ZrTiN2 (P-6m2), (11-20) surface, 9.2 Å film by PBEsol -> E_surf 2.92 J m⁻²
tetragonal strontium titanium trioxide (I4/mcm), Br_O defect (4-fold site), 16.7% Br by PBEsol -> lattice parameter along the a axis 6.677 Å, cell parameter along the c axis 7.176 Å, average nearest-neighbor distance at the 2-coordinate dopant site 2.722 Å, atomic volume change ΔΩ/Ω0 35.01 %
SnGeSe2 (Pmc21), sheet, 4 layers by rev-vdW-DF2 (remark: doubtful) -> cleaving energy 0.53 J m⁻²
Bi3K5Sr2 (I4/mmm) by PBEsol -> lattice parameter along the a axis 5.752 Å, cell parameter along the c axis 25.87 Å, volumetric mass density 3.871 g cm⁻³, average nearest-neighbor distance ⟨dNN⟩ 3.570 Å, shortest interatomic distance d_min 3.392 Å
Ge2S5Sn2Te (P21) by GLLB-SC -> orientationally averaged effective hole mass (harmonic average) 1.266 m₀
AlGaIn2Te4 (P3m1) by MACE-MPA-0+D3(BJ) (machine-learned potential) -> E_f -0.29 eV per atom
SnSi3 (P-3m1), B substituting for Si (next to 4 Si), 1 in 24 by PBEsol -> energy of substitution 0.78 eV
PAsO4 (Pnma), sheet, 2 layers by r2SCAN+D3(BJ) -> conduction band minimum below the vacuum level 4.42 eV
CoRuSi2 (110) (P4/mmm), 6.2 Å film by PET-MAD-S 1.6 (machine-learned potential) -> E_surf 1.35 J m⁻²
ordered W0.5Mo0.5N (P3m1) by PBEsol -> electronic DOS in a window of about ±0.4 eV centered on the Fermi energy 0.410 states/eV per atom
In2AlSb3 (P3m1), (11-20) surface, 9.1 Å film by PBE0@PBE -> theoretical Eg^dir 2.231 eV
ordered Ni2Ge0.25Si0.75 (Pm), V_Ni^0 defect (site 6 of 8), 24-atom cell by PBEsol -> average displacement of first-nearest-neighbor atoms away from the defect site -0.034 Å, max. displacement of host atoms 0.162 Å